TlSbF6 (space group R-3) / DFT-r2SCAN / polycrystalline transverse sound velocity: 1.302 km/s / elastic-constant Debye temperature T_D: 172.5 K
tetragonal Al2Rh4FeMg (space group P4/mmm, #123) / DFT-r2SCAN / polycrystalline transverse sound velocity: 3.626 km/s / elastic-constant Debye temperature T_D: 503.8 K